tetragonal (P42/nmc) ZrO2 with Ga on 6.25% of the cation sites and compensating vacancies on 1.56% of the O sites, clamped to the polar phase's (111) plane at +2% biaxial strain, in its own lowest orientation, one quasi-random Zr30Ga2O63 cell by r2SCAN+rVV10 (remark: not checked against measurements; the tetragonal cell is distorted, and is tetragonal only on average) => smallest of the three pseudocubic lattice parameters 5.103 Å, intermediate pseudocubic lattice parameter 5.104 Å, longest pseudocubic lattice constant 5.244 Å
P42/nmc tetragonal Hf$_{0.5}$Zr$_{0.5}$O$_2$:(La,F), La on 6.25% of cation sites, F on 3.12% of anion sites, stress-free, one quasi-random Hf15Zr15La2O62F2 cell by PBEsol (remark: not checked against measurements) => smallest of the three pseudocubic lattice parameters 5.095 Å, intermediate pseudocubic lattice parameter 5.113 Å, longest pseudocubic lattice constant 5.203 Å
Hf$_{0.5}$Zr$_{0.5}$O$_2$, tetragonal, S.G. P42/nmc, cation sites 12.5% La and 6.25% W, stress-free, one quasi-random Hf13Zr13La4W2O64 cell by r2SCAN+rVV10 (remark: not checked against measurements; the tetragonal cell is distorted, and is tetragonal only on average) => smallest of the three pseudocubic lattice parameters 5.098 Å, intermediate pseudocubic lattice parameter 5.200 Å, longest pseudocubic lattice constant 5.351 Å
P42/nmc tetragonal ZrO$_2$, Y on 6.25% of cation sites, compensating O vacancies on 1.56% of O sites, clamped to the polar phase's (111) plane at -3% biaxial strain, in its own lowest orientation, one quasi-random Zr30Y2O63 cell by r2SCAN+rVV10 (remark: not checked against measurements; the tetragonal cell is distorted, and is tetragonal only on average) => smallest of the three pseudocubic lattice parameters 5.080 Å, intermediate pseudocubic lattice parameter 5.091 Å, longest pseudocubic lattice constant 5.212 Å
P42/nmc tetragonal Hf$_{0.5}$Zr$_{0.5}$O$_2$, Eu on 6.25% of cation sites, compensating O vacancies on 1.56% of O sites, stress-free, one quasi-random Hf15Zr15Eu2O63 cell by PBEsol (remark: not checked against measurements) => smallest of the three pseudocubic lattice parameters 5.090 Å, intermediate pseudocubic lattice parameter 5.097 Å, longest pseudocubic lattice constant 5.165 Å
cerium-doped ZrO$_2$ in the polar Pca2_1 phase, Ce on 6.25% of cation sites, clamped to the polar phase's (001) plane at 0% biaxial strain, in its own lowest orientation, one quasi-random Zr30Ce2O64 cell by r2SCAN (remark: not checked against measurements) => smallest of the three pseudocubic lattice parameters 5.098 Å, intermediate pseudocubic lattice parameter 5.125 Å, longest pseudocubic lattice constant 5.305 Å
P42/nmc tetragonal HfO$_2$, Y on 6.25% of cation sites, compensating O vacancies on 1.56% of O sites, clamped to the polar phase's (001) plane at +1% biaxial strain, in its own lowest orientation, one quasi-random Hf30Y2O63 cell by r2SCAN (remark: not checked against measurements; the tetragonal cell is distorted, and is tetragonal only on average) => smallest of the three pseudocubic lattice parameters 5.096 Å, intermediate pseudocubic lattice parameter 5.110 Å, longest pseudocubic lattice constant 5.313 Å
non-polar orthorhombic (Pbcn) HfO2 with Ce on 6.25% of the cation sites, clamped to the polar phase's (001) plane at 0% biaxial strain, in its own lowest orientation, one quasi-random Hf30Ce2O64 cell by PBEsol (remark: not checked against measurements) => smallest of the three pseudocubic lattice parameters 5.045 Å, intermediate pseudocubic lattice parameter 5.247 Å, longest pseudocubic lattice constant 5.620 Å
Gd-doped monoclinic Hf$_{0.5}$Zr$_{0.5}$O$_2$ (P21/c) with Gd on 18.8% of cation sites and charge-compensating vacancies on 4.69% of O sites, stress-free, one quasi-random Hf13Zr13Gd6O61 cell by HSE06 (remark: not checked against measurements) => smallest of the three pseudocubic lattice parameters 5.220 Å, intermediate pseudocubic lattice parameter 5.230 Å, longest pseudocubic lattice constant 5.359 Å
tetragonal (P42/nmc) ZrO2 with Al on 6.25% of the cation sites and F on 3.12% of the anion sites, stress-free, one quasi-random Zr30Al2O62F2 cell by LDA (remark: not checked against measurements) => smallest of the three pseudocubic lattice parameters 5.021 Å, intermediate pseudocubic lattice parameter 5.022 Å, longest pseudocubic lattice constant 5.121 Å
Si-doped tetragonal Hf$_{0.5}$Zr$_{0.5}$O$_2$ (P42/nmc) with 6.25% of the cation sites substituted, clamped to the polar phase's (001) plane at -1% biaxial strain, in its own lowest orientation, one quasi-random Hf15Zr15Si2O64 cell by PBEsol (remark: not checked against measurements; the tetragonal cell is distorted, and is tetragonal only on average) => smallest of the three pseudocubic lattice parameters 4.968 Å, intermediate pseudocubic lattice parameter 5.068 Å, longest pseudocubic lattice constant 5.230 Å
HfO$_2$ with the tetragonal P42/nmc structure, clamped to the polar phase's (011) plane at +2% biaxial strain, in its own lowest orientation by r2SCAN (remark: not checked against measurements; the tetragonal cell is distorted, and is tetragonal only on average) => smallest of the three pseudocubic lattice parameters 5.046 Å, intermediate pseudocubic lattice parameter 5.046 Å, longest pseudocubic lattice constant 5.352 Å
tetragonal (P42/nmc) ZrO2 with Y on 12.5% of the cation sites and compensating vacancies on 3.12% of the O sites, clamped to the polar phase's (111) plane at +2% biaxial strain, in its own lowest orientation, one quasi-random Zr28Y4O62 cell by r2SCAN (remark: not checked against measurements; the tetragonal cell is distorted, and is tetragonal only on average) => smallest of the three pseudocubic lattice parameters 5.186 Å, intermediate pseudocubic lattice parameter 5.189 Å, longest pseudocubic lattice constant 5.228 Å
tetragonal (P42/nmc) ZrO2 with Se on 6.25% of the anion sites, stress-free, Zr32O60Se4 cell by r2SCAN+rVV10 (remark: not checked against measurements; the tetragonal cell is distorted, and is tetragonal only on average) => smallest of the three pseudocubic lattice parameters 5.180 Å, intermediate pseudocubic lattice parameter 5.205 Å, longest pseudocubic lattice constant 5.361 Å
polar orthorhombic (Pca21) Hf0.5Zr0.5O2 with Ca on 3.12% of the cation sites and compensating vacancies on 1.56% of the O sites, clamped to the polar phase's (111) plane at 0% biaxial strain, in its own lowest orientation, one quasi-random Zr16Hf15CaO63 cell by r2SCAN+rVV10 (remark: not checked against measurements) => smallest of the three pseudocubic lattice parameters 5.049 Å, intermediate pseudocubic lattice parameter 5.083 Å, longest pseudocubic lattice constant 5.251 Å
monoclinic (P21/c) HfO$_2$ with Al on 12.5% and Ti on 6.25% of cation sites and compensating vacancies on 3.12% of O sites, stress-free, one quasi-random Hf26Al4Ti2O62 cell by PBEsol (remark: not checked against measurements) => smallest of the three pseudocubic lattice parameters 5.055 Å, intermediate pseudocubic lattice parameter 5.089 Å, longest pseudocubic lattice constant 5.248 Å
antipolar orthorhombic (Pbca) ZrO2 with Ba on 3.12% of the cation sites and compensating vacancies on 1.56% of the O sites, clamped to the polar phase's (111) plane at -3% biaxial strain, in its own lowest orientation, one quasi-random Zr31BaO63 cell by LDA (remark: not checked against measurements) => smallest of the three pseudocubic lattice parameters 4.948 Å, intermediate pseudocubic lattice parameter 5.017 Å, longest pseudocubic lattice constant 5.167 Å
antipolar orthorhombic (Pbca) ZrO2 with Ga on 12.5% of the cation sites and Ta on 12.5% of the cation sites, stress-free, one quasi-random Zr24Ga4Ta4O64 cell by r2SCAN (remark: not checked against measurements) => smallest of the three pseudocubic lattice parameters 4.992 Å, intermediate pseudocubic lattice parameter 5.057 Å, longest pseudocubic lattice constant 5.211 Å
polar orthorhombic Hf$_{0.5}$Zr$_{0.5}$O$_2$ (space group 29) with cation-site Mg at 3.12% and compensating O vacancies on 1.56% of the O sublattice, clamped to the polar phase's (001) plane at 0% biaxial strain, in its own lowest orientation, one quasi-random Zr16Hf15MgO63 cell by PBEsol (remark: not checked against measurements) => smallest of the three pseudocubic lattice parameters 5.033 Å, intermediate pseudocubic lattice parameter 5.068 Å, longest pseudocubic lattice constant 5.234 Å
P42/nmc tetragonal Hf$_{0.5}$Zr$_{0.5}$O$_2$, Zn on 3.12% of cation sites, compensating O vacancies on 1.56% of O sites, stress-free, one quasi-random Zr16Hf15ZnO63 cell by PBEsol (remark: not checked against measurements) => smallest of the three pseudocubic lattice parameters 5.062 Å, intermediate pseudocubic lattice parameter 5.063 Å, longest pseudocubic lattice constant 5.169 Å
tetragonal (P42/nmc) HfO2 with Zr on 75% of the cation sites, stress-free, one quasi-random Zr24Hf8O64 cell by LDA => smallest of the three pseudocubic lattice parameters 5.024 Å, intermediate pseudocubic lattice parameter 5.024 Å, longest pseudocubic lattice constant 5.109 Å
germanium-doped Hf$_{0.5}$Zr$_{0.5}$O$_2$, monoclinic P21/c polymorph, 25% cation-site doping, stress-free, one quasi-random Hf12Zr12Ge8O64 cell by r2SCAN (remark: not checked against measurements; the monoclinic phase is strongly distorted) => smallest of the three pseudocubic lattice parameters 5.016 Å, intermediate pseudocubic lattice parameter 5.031 Å, longest pseudocubic lattice constant 5.384 Å
Mn:HfO$_2$ in the antipolar Pbca phase, 9.38 cation% Mn, with compensating V_O on 4.69% of O sites, stress-free, one quasi-random Hf29Mn3O61 cell by r2SCAN (remark: not checked against measurements) => smallest of the three pseudocubic lattice parameters 5.027 Å, intermediate pseudocubic lattice parameter 5.089 Å, longest pseudocubic lattice constant 5.182 Å
germanium-doped ZrO$_2$ in the polar Pca2_1 phase, Ge on 6.25% of cation sites, clamped to the polar phase's (001) plane at -1% biaxial strain, in its own lowest orientation, one quasi-random Zr30Ge2O64 cell by PBEsol (remark: not checked against measurements) => smallest of the three pseudocubic lattice parameters 4.982 Å, intermediate pseudocubic lattice parameter 5.091 Å, longest pseudocubic lattice constant 5.226 Å
polar orthorhombic (Pca21) Hf0.5Zr0.5O2 with Y on 6.25% of the cation sites and compensating vacancies on 1.56% of the O sites, clamped to the polar phase's (001) plane at 0% biaxial strain, in its own lowest orientation, one quasi-random Hf15Zr15Y2O63 cell by r2SCAN (remark: not checked against measurements) => smallest of the three pseudocubic lattice parameters 5.067 Å, intermediate pseudocubic lattice parameter 5.106 Å, longest pseudocubic lattice constant 5.278 Å
tetragonal (P42/nmc) HfO2 with Lu on 12.5% of the cation sites and Nb on 12.5% of the cation sites, stress-free, one quasi-random Hf24Lu4Nb4O64 cell by HSE06 (remark: not checked against measurements; the tetragonal cell is distorted, and is tetragonal only on average) => smallest of the three pseudocubic lattice parameters 5.081 Å, intermediate pseudocubic lattice parameter 5.098 Å, longest pseudocubic lattice constant 5.180 Å
(Al,Ge):Hf$_{0.5}$Zr$_{0.5}$O$_2$, tetragonal P42/nmc, 6.25% Al plus 3.12% Ge cation-site substitution with compensating vacancies on 1.56% of O sites, stress-free, one quasi-random Zr15Hf14Al2GeO63 cell by r2SCAN+rVV10 (remark: not checked against measurements; the tetragonal cell is distorted, and is tetragonal only on average) => smallest of the three pseudocubic lattice parameters 5.047 Å, intermediate pseudocubic lattice parameter 5.058 Å, longest pseudocubic lattice constant 5.192 Å
Gd-doped monoclinic Hf$_{0.5}$Zr$_{0.5}$O$_2$ (P21/c) with Gd on 12.5% of cation sites and charge-compensating vacancies on 3.12% of O sites, clamped to the polar phase's (001) plane at -2% biaxial strain, in its own lowest orientation, one quasi-random Hf14Zr14Gd4O62 cell by PBEsol (remark: not checked against measurements) => smallest of the three pseudocubic lattice parameters 4.979 Å, intermediate pseudocubic lattice parameter 5.152 Å, longest pseudocubic lattice constant 5.404 Å
monoclinic (P21/c) Hf0.5Zr0.5O2 with Si on 9.38% of the cation sites, stress-free, one quasi-random Zr15Hf14Si3O64 cell by LDA (remark: not checked against measurements; the monoclinic phase is strongly distorted) => smallest of the three pseudocubic lattice parameters 5.039 Å, intermediate pseudocubic lattice parameter 5.046 Å, longest pseudocubic lattice constant 5.287 Å
ZrO$_2$:Lu,Nb (3.12 and 3.12 cat%, respectively) in the monoclinic P21/c phase, stress-free, one quasi-random Zr30LuNbO64 cell by r2SCAN (remark: not checked against measurements) => smallest of the three pseudocubic lattice parameters 5.153 Å, intermediate pseudocubic lattice parameter 5.224 Å, longest pseudocubic lattice constant 5.330 Å
Ca-doped monoclinic HfO$_2$ (P21/c) with Ca on 3.12% of cation sites and charge-compensating vacancies on 1.56% of O sites, clamped to the polar phase's (111) plane at -2% biaxial strain, in its own lowest orientation, one quasi-random Hf31CaO63 cell by r2SCAN (remark: not checked against measurements; the monoclinic phase is strongly distorted) => smallest of the three pseudocubic lattice parameters 5.038 Å, intermediate pseudocubic lattice parameter 5.154 Å, longest pseudocubic lattice constant 5.364 Å
ZrO$_2$ in the antipolar Pbca structure with a cation-site Ti doping level of 18.8%, stress-free, one quasi-random Zr26Ti6O64 cell by r2SCAN+rVV10 (remark: not checked against measurements) => smallest of the three pseudocubic lattice parameters 4.967 Å, intermediate pseudocubic lattice parameter 5.034 Å, longest pseudocubic lattice constant 5.205 Å